Calculations on Ti on Si's site next to interstitial F in 4H-SiC in P63mc (in its lowest form at each charge) with r2SCAN (remark: not checked against measurements) yield a relaxation volume (charge -1, Fermi level at the valence band top) of 14.2 Å³, a relaxation volume (charge -1, Fermi level at the conduction band bottom) of 13.8 Å³, a slope of the formation energy with tensile biaxial strain in the (001) plane (charge -1, Fermi level at the valence band top) of -338 meV/%, a slope of the formation energy with tensile strain under uniaxial stress along [100] (charge -1, Fermi level at the valence band top, minimum over orientations) of -139 meV/% and a slope of the formation energy with tensile strain under uniaxial stress along [100] (charge -1, Fermi level at the valence band top, maximum over orientations) of -128 meV/%.

With PBEsol on HSE06 geometries, we obtain for Mg substituting for Ga next to Cd substituting for Ga in alpha-GaN (charge 0, spin 1, about Cs symmetry, nucleus: Ga with 4 N at 1.92 to 1.94 Å, 1.92 Å from the atom with the most spin, mean of 2 alike) (remark: the isotropic part lacks core polarization) an isotropic ⁶⁹Ga hyperfine coupling a of -35.2 MHz and an axial ⁶⁹Ga hyperfine coupling b (A∥ = a + 2b) of -0.86 MHz.

Calculations on a vacuum-separated HfO₂ (011) slab containing 8 cation planes and constructed from the non-centrosymmetric orthorhombic structure (space group Pca2_1) (polar along c, each face carrying 3 × 2 F in place of 3 O per 37 Å²) with r2SCAN+rVV10 (remark: not checked against measurements; the k-mesh can miss a band edge) yield an electron affinity (from the bulk band edge, polarization's positive face) of 4.01 eV.

With optB88-vdW//rev-vdW-DF2, we obtain for RuO(cymene) adsorbed on Ru(10-15) precovered with 8.9 O per nm² (1.69 nm² cell, cymene: p-cymene) (remark: the same calculation in rev-vdW-DF2 missed its lab check on clean surfaces; the layer rearranges into a higher form than its reference, and a lower one may exist; the layer has a lower arrangement that the search missed; the search may have missed a lower arrangement of the layer) a formation energy (against Ru(s), CH4(g), H2O(g) and H2(g)) of 7.04 eV.

Calculations on the etch step (*Ge)GeBr3 + H(g) → *Ge• + GeHBr3(g) (H• breaking the last Ge-Ge back bond) on Ge(111) with one H on each top Ge atom (1.25 nm² surface cell) with r2SCAN+rVV10 (remark: this method missed its lab check on barriers; no saddle was found; semilocal DFT tends to lower or remove radicals' barriers) yield an activation barrier (from the start of the path) of 0.00 eV and an overall barrier (largest rise from any state to a later one, desorption included) of 0.39 eV.

Calculations on a vacant B site next to O substituting for N in hexagonal BN (at the measured lattice, charge 0, spin 1, about C2v symmetry, nucleus: N with 2 B at 1.40 Å, with the most spin, mean of 2 alike) with HSE06 yield an isotropic ¹⁴N hyperfine coupling a of 38.0 MHz, an axial ¹⁴N hyperfine coupling b (A∥ = a + 2b) of 20.6 MHz, a quadrupole coupling eQVzz/h of ¹⁴N of 4.48 MHz, a field-gradient asymmetry η of 0.25, a net spin on the atom (in its Voronoi cell) of 0.849 electrons and a net s spin on the atom (in its PAW sphere) of 0.038 electrons.

Calculations on the band of the bend of CH bonded to two C and Ru (the 6th highest in wavenumber of 7 such; one mode per cell) at the reacting site after the step Ru(chd)(CO)3 → Ru(chd)(CO)2* + CO (chd = 1,3-cyclohexadiene) on OH-terminated α-Al₂O₃(0001) with 15.3 bridging OH nm⁻² (cell area 1.4 nm²) with rev-vdW-DF2 (remark: not checked against measurements; the product may have lower forms) yield an infrared intensity (per cell, field normal to the surface) of 1.0 km/mol.

Calculations on Si₂H₆* → 2 SiH₃* on F-precovered, Si-terminated TaSi₂(101̄2) (15.7 F nm⁻²) (surface cell area 1.53 nm²) with RPBE//rev-vdW-DF2 (remark: the layer has a lower arrangement that the search missed; the barrier may be too high, as the path starts above the reactants' lowest state; the surface itself rearranges; counts from the reactant's rearranged layer; the top may be too high, as its layer is in a higher form than the reactant's; the search may have missed a lower arrangement of the layer; may include a further rebuilding of the surface; a lower path, on which other bonds change too, may exist) yield an energy of the transition state relative to the gas-phase reactant of 2.48 eV.

With HSE06 on r2SCAN geometries, we obtain for Ti on Ga's site at the As core of the 30° Shockley partial in GaAs in F-43m (Burgers vector 1/6⟨112⟩, line along ⟨110⟩, glide plane (111), core structure: glide set, with its core atoms paired along the line, one defect per 16.0 Å of line) (remark: the same calculation in r2SCAN missed its lab check in Si; includes the potential of a charged line, which depends on the cell) a binding energy to the dislocation (positive if they attract, Fermi level 0.12 eV above the valence band) of 0.26 eV and a binding energy to the dislocation (positive if they attract, Fermi level 0.93 eV above the valence band) of 0.95 eV.

Calculations on an In atom (neighbours O at 2.15, 2.20, 2.20, 2.25, 2.25 and 2.26 Å; nearest metal Zn at 2.99 Å; 5.7 Å from the defect) at an O vacancy holding one H (charge 0; as H on metal; the missing O was bonded to 2 In and 1 Zn; nearest metals Zn at 1.9 Å, In at 2.1 Å, In at 2.9 Å, In at 3.2 Å and In at 3.4 Å) in amorphous In-Zn oxide (In:Zn = 1:1) with r2SCAN (remark: not checked against measurements; a learned potential made the glass; it may ionize in a larger cell; this method's Ga and In couplings were 30 to 70% too small in two measured radicals; the isotropic part lacks core polarization; this form is never the stable one in HSE06) yield an isotropic ¹¹⁵In hyperfine coupling of 79.3 MHz, a principal ¹¹⁵In hyperfine value (smallest in size) of 78.6 MHz, a principal ¹¹⁵In hyperfine value (middle in size) of 78.9 MHz and a principal ¹¹⁵In hyperfine value (largest in size) of 80.4 MHz.

Calculations on V_O with added F near the a-SiO₂/a-InGaZnO₄ interface (in the amorphous SiO₂, 0.1 Å away from interface 2) with HSE06 (remark: one site in one model; a metastable level; the glass itself may hold the carrier; this method missed its lab check) yield a transition level above valence band of amorphous InGaZnO4 (0/-1) of 2.33 eV.

With r2SCAN, we obtain for ordered Rh-for-Cu substitution (1 per 16 Cu sites) in Cu in Fm3̄m (Cu₁₅Rh, no net charge, symmetry Im-3m, stretched along [110], other stresses zero) a transverse strain (along [001], at 10% tensile strain) of -10.2 %.